1. Ca2PPt6 (C2/m, no. 12): DFT (r2SCAN) bulk modulus 160 GPa
2. La7Rh5 (C2/m, no. 12): DFT (r2SCAN) bulk modulus 59 GPa
3. GeS4Sr3 (Pmm2, no. 25): r²SCAN+rVV10 bulk modulus 51 GPa
4. BaHo2S4 (Pnma, no. 62): r²SCAN+rVV10 bulk modulus 68 GPa